{"formula": "Si vacancy near the interface of SiO2 on 4H-SiC(11-20)", "case": "2.3 Å into the 4H-SiC from interface 1", "xc": "r²SCAN", "remark": "one site in one model; one charge is only metastable; the same calculation in HSE06 missed its lab check", "(-2/-3) charge transition level above the VBM of 4H-SiC [eV]": 2.70}